MnSiO3 (C2/c): calculated and measured properties

### Bulk modulus
| source | value | notes |
|---|---|---|
| r2SCAN+U+rVV10 | 83 GPa | calculated |
| r2SCAN+U | 93 GPa | calculated |
| r2SCAN | 94 GPa | calculated |
| lab | 88 GPa | clinopyroxene HP-C2/c, high-pressure phase |